Simulation summary

aqueous [V(NH$_3$)(OH)(H$_2$O)$_4$]²⁺ ion, spin-1 octahedral complex
functional: ωB97M-V/SMD//B3LYP-D4 with no outer waters
WBI of the V–N bond to ammonia: 0.41
WBO(V–OH): 0.92
lowest V–OH2 Wiberg bond index: 0.26
maximum V–OH₂ Wiberg bond index: 0.31